Computed values

Sr<sub>4</sub>NiPd<sub>3</sub>B<sub>4</sub>N<sub>4</sub> (P-42m), temperature: 900, phases: crystal by DFT-r2SCAN → crystal volume V at T = 900 K from ab initio MD 15.03 Å³ per atom